DFT results

At the r2SCAN+D3(BJ) level, a sheet of InGaSeTe (Cm) (1 layer) (remark: doubtful: it includes the strain energy of another functional's geometry) shows a formation energy from the elements of -0.36 eV/atom.
At the r²SCAN level, trigonal Ba2TiNbS6 (P-3m1) shows a formation energy from the elements of -1.87 eV/atom.